Simulation summary

## tin dioxide in P3221, trigonal
rSCAN results
remark: doubtful: it includes the strain energy of another functional's geometry
E_f: -1.48 eV atom⁻¹
experiment: SnO2 (tetragonal, P42/mnm): formation enthalpy -580.7 kJ/mol (298 K)

## AlCl2Pb2Pd3 in Imm2, orthorhombic
PET-OMat-S (machine-learned potential) results
remark: doubtful: it includes the strain energy of another functional's geometry
E_f: -0.41 eV atom⁻¹

## AgBaBi in P63/mmc, hexagonal
WC results
E_f: -0.71 eV atom⁻¹

## GePt3Si3Ti in Pm, monoclinic
SevenNet-0 (machine-learned potential) results
remark: doubtful: it relaxed to a cell whose proportions differ from the given one's by over 8%
E_f: -0.64 eV atom⁻¹